When Sr2ZrSnO6 (space group P4/mbm) is calculated with DFT-PBE, the formation energy is -2.75 eV per atom. We ran SevenNet-0 (machine-learned potential) on tetragonal VNbC2 (space group P4/mmm, tetragonal) and found that its formation energy is -0.40 eV per atom. We ran DFT-r2SCAN on NaBaP (space group P-62m) and found that its formation energy is -0.98 eV per atom. We ran PET-OMAD-S (machine-learned potential) on monoclinic ordered Ga0.4Al0.6As0.6Sb0.4 (space group Cm, monoclinic) and found that its formation energy is -0.24 eV per atom. We ran SevenNet-l3i5 (machine-learned potential) on bismite (Bi2O3) and found that its formation energy is -1.22 eV per atom. When it is measured, the formation enthalpy is -574 kJ/mol (monoclinic, 298 K). When orthorhombic MnFe2Pt2Ni7 (space group Pmm2, orthorhombic) is calculated with DFT-PBE, the formation energy is -0.16 eV per atom. When a two-dimensional (2D) nanosheet of rhombohedral GeSb2S2Te2 (space group R3m, rhombohedral) (1-layer-thick film) is calculated with r²SCAN+rVV10 (remark: doubtful: it includes the strain energy of another functional's geometry), the formation energy is -0.08 eV per atom. We ran DFT-PBEsol on orthorhombic ordered Mg0.25Zn0.25Cd0.5O (space group Cmc21, orthorhombic) and found that its formation energy is -1.53 eV per atom. When CaCu5-type LaCu5 (space group P6/mmm, hexagonal) is calculated with DFT-PBEsol, the formation energy is -0.13 eV per atom. As measured, it has a formation enthalpy of -75.7 kJ/mol (298 K). We ran AM05 on α-MoSi2 (remark: doubtful: it includes the strain energy of another functional's geometry) and found that its formation energy is -0.66 eV per atom. Measurements on it find a formation enthalpy of -31.48 kcal/mol (298 K). We ran DFT-r2SCAN on TiPt3Si3Ge (space group Pm) (remark: doubtful: it includes the strain energy of another functional's geometry) and found that its formation energy is -0.56 eV per atom. When trigonal ordered AlP0.5As0.5 (space group P3m1, trigonal) is calculated with PBE+D4 (remark: doubtful: it includes the strain energy of another functional's geometry), the formation energy is -0.49 eV per atom.